{"formula": "amorphous SiO2 with 4.1×10¹⁴ OH/cm²", "case": "reaction [C2H5O]* + MoCl5 → Cl* + [C2H5O]MoCl4 at a full inhibitor layer of ethanol (bound by EtOH + OH* → C2H5O* + H2O; 3.4 per nm²), in-plane cell area 1.45 nm², pressure of the gas 10 Pa", "xc": "transition-state theory on optB88-vdW//r2SCAN+rVV10", "remark": "not checked against measurements; one patch of a glass that a learned potential made; the slab has a lower form; with estimated vibrations", "log₁₀ of the net reaction rate per surface site (s⁻¹) at 250 °C, side reactions ignored": -4.5, "log₁₀ of the net reaction rate per surface site (s⁻¹) at 400 °C, side reactions ignored": -3.9, "log₁₀ of the net reaction rate per surface site (s⁻¹) at 550 °C, side reactions ignored": -3.4}
{"formula": "a-Si3N4 with 4.3 NH2/nm² and 4.3 NH/nm²", "case": "reaction NH2* + CF3COOH → O2CCF3* + NH3, in-plane cell area 1.16 nm², pressure of the gas 10 Pa", "xc": "transition-state theory on HSE06-D3(BJ)//r2SCAN+rVV10", "remark": "r2SCAN+rVV10 missed its lab check on sticking probabilities; its edge-sharing tetrahedra may be unusually reactive; one patch of a glass that a learned potential made; the slab has a lower form", "log₁₀ of the net reaction rate per surface site (s⁻¹) at 150 °C, side reactions ignored": 1.5, "log₁₀ of the net reaction rate per surface site (s⁻¹) at 250 °C, side reactions ignored": 1.1, "log₁₀ of the net reaction rate per surface site (s⁻¹) at 350 °C, side reactions ignored": 0.8, "log₁₀ of the net reaction rate per surface site (s⁻¹) at 450 °C, side reactions ignored": 0.6}